At the r2SCAN on r2SCAN+rVV10 geometries level, a freestanding rutile-type TiO2 (P42/mnm) nanosheet with (110) faces and a thickness of 6 cation layers (bare 2×1 supercell of 38 Å² with 1 Al substituting for Ti and 1 interstitial H, dopants in cation layer 2 from the surface) (remark: not checked against measurements) shows a solution energy (taking up corundum and H2O and giving off rutile TiO2) of -0.110 eV per Al and a doping-induced change in the vacuum level difference (dopant-side surface minus opposite surface) of 0.09 eV.